Simulation summary

Formula & Theory & Remark & DOS within ~0.4 eV of E$_F$ [states/eV per atom] \\
\hline
hcp Li & revPBE & - & 0.452 \\
MgCu2-type SrAl$_2$ & DFT (r2SCAN) & doubtful: the average over energy may be far from the value at the Fermi level itself, and can even change the other way & 0.505 \\